Ca2AuSb (Fm-3m) was studied in PBEsol (remark: without LO-TO splitting), where its highest zone-center phonon equals 181 cm-1.
Within PBEsol, HfRhSi2 (Pmn2_1, No. 31) is found to have a density of states within about 0.2 eV of the Fermi level of 0.381 states/eV per atom, a shear modulus (Hill average) of 58.30 GPa, a Young's modulus (Hill average) of 158.2 GPa, a Poisson's ratio (Hill average) of 0.357, a longitudinal speed of sound in a polycrystal of 5.257 km/s and a transverse speed of sound in a polycrystal of 2.479 km/s.
Within PET-OMAD-S (machine-learned potential), AsB4PSb2 (R3m, No. 160) is found to have a formation energy of 0.17 eV/atom.
Within optB86b-vdW, Hg2MgS3 (Immm, No. 71) (lattice fixed to that of MgCd2S3) is found to have a density of states within about 0.2 eV of the Fermi level of 0.287 states/eV per atom.